clean TiN(100), MoCl5 adsorbed on a full inhibitor layer of acetone (bound by acetone → C3H5O* + ½ H2; 3.4 per nm²), less one molecule per cell,, surface cell area 1.78 nm² by transition-state theory on r2SCAN+rVV10 (remark: not checked against measurements; with estimated vibrations) -> Arrhenius activation energy of molecular desorption (400 °C) 4.24 eV, log10 of the prefactor of molecular desorption in s⁻¹ (400 °C) 19.3, log10 of the rate constant of molecular desorption in s⁻¹ (250 °C) -21.6, log10 of the rate constant of molecular desorption in s⁻¹ (400 °C) -12.4, log10 of the rate constant of molecular desorption in s⁻¹ (550 °C) -6.7
W(110) (clean surface), tetrakis(dimethylamido)hafnium adsorbed on a full inhibitor layer of dichlorodimethylsilane (bound by SiMe2Cl2 → SiC2H6* + 2 Cl*; 2.0 per nm²), less one molecule per cell,, surface cell area 1.48 nm² by transition-state theory on r2SCAN+rVV10 (remark: not checked against measurements; with estimated vibrations) -> Arrhenius activation energy of molecular desorption (250 °C) 0.99 eV, log10 of the prefactor of molecular desorption in s⁻¹ (250 °C) 19.1, log10 of the rate constant of molecular desorption in s⁻¹ (150 °C) 7.3, log10 of the rate constant of molecular desorption in s⁻¹ (250 °C) 9.6, log10 of the rate constant of molecular desorption in s⁻¹ (350 °C) 11.1
amorphous SiO₂ surface with an OH density of 4.1 nm⁻², (cyclopentadienyl)tris(dimethylamido)hafnium adsorbed on a full inhibitor layer of (dimethylamino)dimethyl(octyl)silane (bound by SiMe2(nOct)(NMe2) + H* → SiC10H23* + C2H7N; 2.8 per nm²), less one molecule per cell,, surface cell area 1.45 nm² by transition-state theory on HSE06-D3(BJ)//r2SCAN+rVV10 (remark: not checked against measurements; a better pose may have been missed; one patch of a glass that a learned potential made; the reference layer relaxed to a lower form; the slab has a lower form; with estimated vibrations) -> Arrhenius activation energy of molecular desorption (250 °C) 0.78 eV, log10 of the rate constant of molecular desorption in s⁻¹ (150 °C) 9.8, log10 of the rate constant of molecular desorption in s⁻¹ (250 °C) 11.6, log10 of the rate constant of molecular desorption in s⁻¹ (350 °C) 12.8
Cu(110) (clean surface), MoCl5 adsorbed on a full inhibitor layer of (dimethylamino)trimethylsilane (bound by SiMe3(NMe2) → SiC5H14N* + ½ H2; 1.9 per nm²), less one molecule per cell,, surface cell area 1.08 nm² by transition-state theory on r2SCAN+rVV10 (remark: not checked against measurements; the inhibitors move aside, over an unknown barrier; with estimated vibrations) -> Arrhenius activation energy of molecular desorption (400 °C) 5.40 eV, log10 of the prefactor of molecular desorption in s⁻¹ (400 °C) 18.3, log10 of the rate constant of molecular desorption in s⁻¹ (250 °C) -33.7, log10 of the rate constant of molecular desorption in s⁻¹ (400 °C) -22.1, log10 of the rate constant of molecular desorption in s⁻¹ (550 °C) -14.8
amorphous HfO2 with 6.7 OH per nm², (cyclopentadienyl)trimethoxohafnium adsorbed on a full inhibitor layer of acetic acid (bound by AcOH + OH* → C2H3O2* + H2O; 6.7 per nm²), less one molecule per cell,, 1.19 nm² cell by transition-state theory on r2SCAN+rVV10 (remark: not checked against measurements; one patch of a glass that a learned potential made; with estimated vibrations) -> Arrhenius activation energy of molecular desorption (250 °C) 0.79 eV, log10 of the prefactor of molecular desorption in s⁻¹ (250 °C) 18.3, log10 of the rate constant of molecular desorption in s⁻¹ (150 °C) 8.9, log10 of the rate constant of molecular desorption in s⁻¹ (250 °C) 10.7, log10 of the rate constant of molecular desorption in s⁻¹ (350 °C) 11.9
bare Ru(0001), bis(cyclopentadienyl)dimethylhafnium adsorbed on a full inhibitor layer of bis(dimethylamino)dimethylsilane (bound by SiMe2(NMe2)2 → SiC6H17N2* + ½ H2; 1.9 per nm²), less one molecule per cell,, 1.57 nm² cell by transition-state theory on rev-vdW-DF2//r2SCAN+rVV10 (remark: not checked against measurements; with estimated vibrations) -> Arrhenius activation energy of molecular desorption (250 °C) 1.44 eV, log10 of the rate constant of molecular desorption in s⁻¹ (150 °C) 3.2, log10 of the rate constant of molecular desorption in s⁻¹ (250 °C) 6.5, log10 of the rate constant of molecular desorption in s⁻¹ (350 °C) 8.7
amorphous Al₂O₃ surface with an OH density of 7.2 nm⁻², MoO2Cl2 adsorbed on a full inhibitor layer of pinacolborane (bound by HBpin + H* → BC6H12O2* + H2; 2.7 per nm²), surface cell area 1.11 nm² by transition-state theory on r2SCAN+rVV10 (remark: not checked against measurements; one patch of a glass that a learned potential made; the slab has a lower form; with estimated vibrations) -> Arrhenius activation energy of molecular desorption (400 °C) 0.46 eV, log10 of the prefactor of molecular desorption in s⁻¹ (400 °C) 16.4, log10 of the rate constant of molecular desorption in s⁻¹ (250 °C) 12.0, log10 of the rate constant of molecular desorption in s⁻¹ (400 °C) 13.0